- Cd1 Pb4 S5(001) slab in I4/m, #87, 11.7 Å thin film: r2SCAN+rVV10 surface energy σ 0.3 J/m²
- Ca6 Mg2 N1(111) slab in Fm-3m, #225, 11.8 Å thin film: HSEsol (remark: doubtful: it includes the strain energy of another functional's geometry) surface energy σ 0.6 J/m²
- Au5 Cu4 Mg1(110) slab in P4/mmm, #123, 9.0 Å thin film: PBEsol surface energy σ 1.1 J/m²
- α-USi$_{2}$(100) slab, 7.7 Å thin film: r2SCAN+SOC surface energy σ 1.8 J/m²
- Fe4 Mo1 V5(110) slab in P4/mmm, #123, 6.2 Å thin film: vdW-DF2 (remark: doubtful: it includes the strain energy of another functional's geometry) surface energy σ 2.1 J/m²
- Cu3 Pt4(100) slab in I4/mmm, #139, 4.1 Å thin film: r2SCAN surface energy σ 2.0 J/m²
- Au2 Ga1 Sb1(110) slab in I-42d, #122, 6.4 Å thin film: r2SCAN (remark: doubtful: it includes the strain energy of another functional's geometry) surface energy σ 0.4 J/m²
- Cr1 Rh2 Te4(110) slab in C2/m, #12, 11.3 Å thin film: r2SCAN (remark: doubtful) surface energy σ 0.7 J/m²
- Sn1 Ti2(001) slab in Cmcm, #63, 4.4 Å thin film: BEEF-vdW (remark: doubtful: it includes the strain energy of another functional's geometry) surface energy σ 1.6 J/m²
- Mg1 Rh1 Sc1 Zn1(110) slab in F-43m, #216, 11.3 Å thin film: HSE06 (remark: doubtful: it includes the strain energy of another functional's geometry) surface energy σ 1.3 J/m²
- Nb11W in Immm, (001) surface, 4.9 Å film: PET-OMat-S (machine-learned potential) surface energy σ 2.2 J/m²
- Al1 C1 O1 Y1(11-20) slab in R-3m, #166, 6.9 Å thin film: LDA (remark: doubtful: it includes the strain energy of another functional's geometry) surface energy σ 2.0 J/m²
- Ba2N in R-3m, (10-11) surface, 10.1 Å film: PBEsol surface energy σ 0.3 J/m²
- ordered BaSe$_{0.5}$Te$_{0.5}$(100) slab in Pmmn, #59, 11.9 Å thin film: SCAN (remark: doubtful: it includes the strain energy of another functional's geometry) surface energy σ 0.6 J/m²
- SrMnSb2 in P4/nmm, (100) surface, 8.7 Å film: PET-OMat-S (machine-learned potential) (remark: not the ground state) surface energy σ 0.4 J/m²
- Ca2 Cd1 O3(001) slab in Immm, #71, 20.0 Å thin film: r2SCAN+D3(BJ) surface energy σ 1.9 J/m²
- As1 Au1 Te1(100) slab in P2$_{1}$/c, #14, 12.3 Å thin film: PET-MAD-S 1.6 (machine-learned potential) surface energy σ 0.4 J/m²
- AuAg8 in I4/mmm, (100) surface, 4.3 Å film: EAM (force field) surface energy σ 1.1 J/m²
- Ti2CrAg in P4/mmm, (110) surface, 8.5 Å film: PET-OMat-S (machine-learned potential) surface energy σ 1.8 J/m²
- Rh3 Ta1(0001) slab in P6$_{3}$/mmc, #194, 11.0 Å thin film: optB88-vdW (remark: doubtful: it includes the strain energy of another functional's geometry) surface energy σ 2.6 J/m²
- Al3PAs2 in C2, (100) surface, 17.8 Å film: HSE06 surface energy σ 0.9 J/m²
- Ga1 Ni2 Y1(10-10) slab in R-3m, #166, 11.8 Å thin film: HSE06 (remark: doubtful: it includes the strain energy of another functional's geometry) surface energy σ 1.6 J/m²
- Cu1 Pd1 Sc1(100) slab in Cmcm, #63, 6.4 Å thin film: HSE06 (remark: doubtful: it includes the strain energy of another functional's geometry) surface energy σ 1.4 J/m²
- Ca3 N2(11-20) slab in P-3m1, #164, 5.8 Å thin film: HSE06 surface energy σ 1.3 J/m²